First-principles data

PrRh2SbN (space group Cmcm, #63) by r²SCAN -> theoretical density 9.12 g/cm3, E_compound − E_competing phases 60 meV/atom, density of states at the Fermi level 0.55 per eV per atom
In2Se3 (space group P63mc, #186) by a fit to the RPA's screening (on r2SCAN's bands) -> inverse screening length 1.21 Å⁻¹
WTeSe (space group P-6m2, #187), start: r²SCAN by G0W0@r2SCAN -> lowest direct Eg^QP (G0W0 from r2SCAN) 1.10 eV, Eg,dir − Eg (G0W0 on r2SCAN) 0.07 eV
MgHf3B8 (space group P6/mmm, #191) by r²SCAN -> theoretical density 9.07 g/cm3, E_compound − E_competing phases 12 meV/atom, atomisation energy per atom 6.71 eV per atom, density of states at the Fermi level 0.09 per eV per atom